- ordered Al0.5Ga0.5Te (space group Cm, #8), -3% (001) biaxial strain: DD-r²SCANH calculated minimum direct band gap 2.542 eV
- Hf2C (space group P-3m1, #164): PBEsol average volume per atom 16 Å3/atom
- Mo4Co2Ta3 (space group P-3m1, #164): EAM (force field) (remark: without LO-TO splitting) top zone-centre optical mode 239 1/cm
- Mn (space group P63/mmc, #194), P = 10 GPa, initial space group P63/mmc: WC average DOS within approximately ±0.2 eV of the Fermi level 1.284 states/eV per atom
- CdSn2S3 (space group Cmmm, #65), Amm2 atomic arrangement: rVV10 average DOS within approximately ±0.4 eV of the Fermi level 0.147 states/eV per atom
- ordered Ge1.5Si0.5C (space group Cm, #8), P = 5 GPa: HSE06 average DOS within approximately ±0.2 eV of the Fermi level 0.032 states/eV per atom
- Ag2AuGa4 (space group C2/m): PBEsol heat of formation -0.1 eV/atom
- PbHgAg2S2Te2 (space group C2, #5), uniaxially strained by +2% along [010]: PBEsol average DOS within approximately ±0.2 eV of the Fermi level 0.254 states/eV per atom, strain-induced change in total energy 0.640 meV/atom, uniaxial normal stress (compression negative) 0.368 GPa
- GaCoKF6 (space group P312, #149): r2SCAN average volume per atom 15 Å3/atom
- V2Au (space group C2/m), -0.5% biaxial strain in the (100) plane: HSE06 average DOS within approximately ±0.2 eV of the Fermi level 0.638 states/eV per atom, strain-induced change in total energy 0.562 meV/atom, mean in-plane stress (negative in compression) -1.264 GPa
- SnZrNi2O6 (space group R3, #146), FM: r2SCAN highest spin magnetic moment among all atomic sites 1.663 Bohr magnetons
- VGaO4 (space group I41/a, #88): PBEsol static dielectric constant 10
- ZnPd2Ag (space group Fm-3m, #225): r2SCAN average DOS within approximately ±0.2 eV of the Fermi level 0.193 states/eV per atom
- GeS2 (space group P63/mmc): r²SCAN+D3(BJ) (remark: doubtful) unit-cell parameter c 11.28 Å
- NiNbSi3 (space group Cmmm, #65): r2SCAN a-axis lattice constant 3.826 Å, b 20.20 Å, unit-cell parameter c 3.683 Å, density ρ 5.503 g/cc, mean distance to the closest neighbouring atom 2.276 Å, shortest Nb–X distance (X in the first shell) 2.714 Å
- Cd5Ru6P (space group Immm, #71): r2SCAN average DOS within approximately ±0.4 eV of the Fermi level 0.796 states/eV per atom, spin polarization near the Fermi level -19.50 %, highest spin magnetic moment among all atomic sites 1.181 Bohr magnetons